Computed values

Formula; Space group; Case; Theory; Transition level above valence band (+1/0) [eV]; Transition level below conduction band (+1/0) [eV]; Transition level above valence band (0/-1) [eV]; Transition level below conduction band (0/-1) [eV]
B-Nb2O5; C2/c; Sn on Nb's site; hybrid DFT (HSE06); 0.62; 3.48; 1.07; 3.02